DFT results

MACE-MPA-0+D3(BJ) (machine-learned potential) predicts that LaCr2AlO6 (space group R3) (remark: not the ground state) has a lowest optical phonon at the zone centre (negative if imaginary) of 97.50 cm⁻¹.
PET-OMAD-S (machine-learned potential) predicts that CaSr₄Zn (space group P4/mmm) has a lowest optical phonon at the zone centre (negative if imaginary) of 39.40 cm⁻¹.
PBEsol+D3(BJ) gives AgPS₂ (space group P4mm) a lowest optical phonon at the zone centre (negative if imaginary) of -193.6 cm⁻¹.
DFT (r2SCAN) gives Bi₂O₆U (space group P3̄m1) ((0001)-plane biaxial strain: +1.5%) a lowest optical phonon at the zone centre (negative if imaginary) of 61.39 cm⁻¹, a mean electronic relative permittivity of 7.023, a long-wavelength refractive index (mean over directions) of 2.650 and a birefringence (extraordinary less ordinary index) of -0.061.
PET-OMAD-S (machine-learned potential) gives PZn₄ (space group Pm3̄m) a lowest optical phonon at the zone centre (negative if imaginary) of -98.97 cm⁻¹.
DFT-PBEsol gives LuCo2As2 (space group I4/mmm) a lowest optical phonon at the zone centre (negative if imaginary) of 106.4 cm⁻¹.
DFT-PBEsol predicts that O₆SrTaYZn (space group F4̄3m) has a lowest optical phonon at the zone centre (negative if imaginary) of -298.2 cm⁻¹.
DFT-PBEsol gives Fe2Co2Sn (space group R-3m) a lowest optical phonon at the zone centre (negative if imaginary) of 171.9 cm⁻¹.
DFT (r2SCAN) gives UFe3B2 (space group P6/mmm) (+1.5% biaxial strain in the (0001) plane) a lowest optical phonon at the zone centre (negative if imaginary) of -32.61 cm⁻¹.
hybrid DFT (HSE06) gives CoFe₄Rh (space group F4̄3m) a lowest optical phonon at the zone centre (negative if imaginary) of 59.38 cm⁻¹.
MACE-MPA-0 (machine-learned potential) gives Ga₂O₆SnZn (space group R3) a lowest optical phonon at the zone centre (negative if imaginary) of 122.3 cm⁻¹.
DFT-PBEsol gives CuYS2 (space group P-4m2) a lowest optical phonon at the zone centre (negative if imaginary) of 46.79 cm⁻¹, a mean electronic relative permittivity of 7.649, an onset of strong absorption (10 per μm) of 2.226 eV, a reflectance at 589 nm of 32.94 %, a refractive index at 589 nm of 3.664 and an extinction coefficient at 589 nm of 0.315.
PET-MAD-S 1.6 (machine-learned potential) predicts that CaF₂I₂Rb₂ (space group I4/mmm) has a lowest optical phonon at the zone centre (negative if imaginary) of 38.72 cm⁻¹.
MACE-MPA-0+D3(BJ) (machine-learned potential) predicts that orthorhombic Se₂Si ((001)-plane biaxial strain: -1.5%) has a lowest optical phonon at the zone centre (negative if imaginary) of 49.77 cm⁻¹.
r2SCAN+D3(BJ) predicts that C₁₈H₁₀Se₄ (space group P1̄) has a lowest optical phonon at the zone centre (negative if imaginary) of 34.91 cm⁻¹.
DFT-PBEsol predicts that Ca5PdCu4 (space group P4/mmm) has a lowest optical phonon at the zone centre (negative if imaginary) of 42.89 cm⁻¹.
GFN1-xTB (tight binding) gives Mo₂S₈Ti (space group P3̄m1) a lowest optical phonon at the zone centre (negative if imaginary) of 52.29 cm⁻¹.
r2SCAN+D3(BJ) gives C₁₀H₅FN₂ (space group P1̄) (P = 1.5 GPa) a lowest optical phonon at the zone centre (negative if imaginary) of 54.16 cm⁻¹.
DFT-PBEsol gives H₆PdSr (space group R3̄m) a lowest optical phonon at the zone centre (negative if imaginary) of 93.30 cm⁻¹, a mean electronic relative permittivity of 5.958, an onset of strong absorption (10 per μm) of 2.336 eV, a reflectance at 589 nm of 27.43 %, a refractive index at 589 nm of 3.200 and an extinction coefficient at 589 nm of 0.017.
SevenNet-l3i5 (machine-learned potential) predicts that CNb₂ (space group P3̄m1) has a lowest optical phonon at the zone centre (negative if imaginary) of 162.6 cm⁻¹.
DFT-PBEsol gives TiZnCd2 (space group P4/mmm) a lowest optical phonon at the zone centre (negative if imaginary) of 88.04 cm⁻¹.
DFT-PBEsol predicts that Fe₇Ni (space group I4/mmm) has a lowest optical phonon at the zone centre (negative if imaginary) of 188.3 cm⁻¹.
hybrid DFT (HSE06) predicts that AuBaCu₂ (space group R3̄m) has a lowest optical phonon at the zone centre (negative if imaginary) of 39.71 cm⁻¹.
DFT-PBEsol gives Ge₄SSe₂Te (space group I4̄2m) a lowest optical phonon at the zone centre (negative if imaginary) of -111.6 cm⁻¹.
MACE-MPA-0 (machine-learned potential) predicts that B₄MnTa₃ (space group Pmm2) has a lowest optical phonon at the zone centre (negative if imaginary) of 117.4 cm⁻¹.
SevenNet-0 (machine-learned potential) predicts that CdMnSi (space group P4/nmm) (remark: not the ground state; doubtful: it relaxed to a cell whose proportions differ from the given one's by over 8%) has a lowest optical phonon at the zone centre (negative if imaginary) of 34.42 cm⁻¹.
hybrid DFT (HSE06) predicts that AgPdTlZn (space group F4̄3m) has a lowest optical phonon at the zone centre (negative if imaginary) of 82.29 cm⁻¹.
MACE-MPA-0 (machine-learned potential) gives Ti2Nb2Cr6CoNi (space group P2/m) a lowest optical phonon at the zone centre (negative if imaginary) of 88.04 cm⁻¹.
hybrid DFT (HSE06) gives Mg3NbAu4 (space group P4/mmm) a lowest optical phonon at the zone centre (negative if imaginary) of 46.82 cm⁻¹.
r2SCAN+D3(BJ) predicts that trigonal Se (space group P3₁21) (ε = +4.5% along [112̄0], all other strain components zero) has a lowest optical phonon at the zone centre (negative if imaginary) of 98.27 cm⁻¹.
DFT (r2SCAN) predicts that Al₄Co₂NiRu (space group P4/mmm) (remark: doubtful) has a lowest optical phonon at the zone centre (negative if imaginary) of 173.0 cm⁻¹.
MACE-MPA-0 (machine-learned potential) gives Ba₂O₆RuTi (space group P4/mmm) a lowest optical phonon at the zone centre (negative if imaginary) of -193.0 cm⁻¹.